Computed values

Formula & Space group & System & Theory & Result \\
\hline
BeAgAuGeS$_{4}$ & I-4 & - & PET-MAD-S 1.6 (machine-learned potential) & wavenumber of the lowest-lying optical phonon at the Brillouin zone centre (negative if imaginary) -54.14 cm⁻¹ \\
CoNi$_{3}$Ga$_{4}$Ge$_{4}$ & I-42m & -3.6% strain applied along the [110] axis & PBEsol & N(E) within ~0.4 eV of E$_{F}$ 0.481 states/eV per atom; strain energy per atom 9.311 meV per atom; uniaxial stress (tension positive) -5.696 GPa \\
ordered Fr$_{3}$SeI$_{0.5}$Br$_{0.5}$ & P-6m2 & biaxially strained by +1% in the (0001) plane & r2SCAN & mean atomic volume 60 Å3/atom \\
Hf$_{2}$Pd$_{3}$Ag & P4mm & +1% strain applied along the [001] axis & r2SCAN & lattice parameter a 3.434 Å; c 8.782 Å; volumetric mass density 12.57 g/cc; ⟨d$_{NN}$⟩ 2.791 Å; minimum distance from Hf to its nearest neighbors 2.741 Å; distance from hafnium to the furthest atom in its first coordination sphere 3.090 Å \\